Simulation summary

Calculations on AgBaCuO5Y (P4mm, tetragonal) (ε_biax = +0.5% in the (001) plane) with SCAN yield a magnetic moment of 0.10 μB per atom.

With SevenNet-0 (machine-learned potential), we obtain for Mo4N3 (I4/mmm, tetragonal) (remark: without LO-TO splitting) a highest zone-center phonon of 547 cm⁻¹.

Calculations on Bi3In4Sb (P-43m, cubic) with r2SCAN+D3(BJ)-ATM yield a volume of 37.2 Å³ per atom.

With PET-MAD-S 1.6 (machine-learned potential), we obtain for MgZn2S2Se (P3m1) a lowest optical phonon at the zone centre (negative if imaginary) of 56.17 cm⁻¹.

With PBEsol, we obtain for SiO2 (P6222) (-4.5% uniaxial strain along [1-100]) a computed band gap of 5.45 eV. When unstrained SiO2 (phase not stated) is measured, the band gap is 9.0 eV (indirect).

Calculations on Al8CoLu2 (P4/mmm, tetragonal) (under 12 GPa pressure) with PBEsol yield a density of states within about 0.4 eV of the Fermi level of 0.289 states/eV per atom.

With r2SCAN, we obtain for a free-standing 2D crystal of ordered W0.5Mo0.5S2 (+1% in-plane uniaxial strain perpendicular to the shortest lattice vector) a computed smallest direct gap of 1.779 eV.

With LAK, we obtain for TiBiSc2O6 (R3) (on the lattice of TiBiFe2O6) a computed band gap of 0.72 eV.

With rev-vdW-DF2, we obtain for ClMn2P (P4mm, tetragonal) a density of 3.829 g/cm³, a mean distance to the nearest neighbour of 2.353 Å, a lattice constant a of 3.856 Å, a lattice constant c of 5.141 Å and a mean distance from the P site to its 4 nearest neighbours of 2.336 Å.

Calculations on ordered Si0.5Ge0.5O2 (P21/c, monoclinic) with PBEsol yield a hole mass (harmonic mean over directions) of 1.242 m_e.

With PBEsol, we obtain for GeO6Si2 (C2, monoclinic) (under uniaxial strain of +0.8% in the [100] direction) a volume of 13.1 Å³ per atom.

With r2SCAN, we obtain for YScInN3 (Imm2) a volume of 13.0 Å³ per atom.